Computed values

Sr2Au3Ga4Sb (C222)
functional: DFT-r2SCAN
electronic density of states near the Fermi level (within about 0.4 eV): 0.361 states/eV per atom

monoclinic La<sub>5</sub>Ti<sub>2</sub>O<sub>12</sub> (C2/m), point defect V<sub>La</sub><sup>0</sup> (site 2 of 3), 38-atom cell, from the pure elements
functional: DFT-HSE06
remark: doubtful: it includes the strain energy of another functional's geometry
energy of formation: 16.81 eV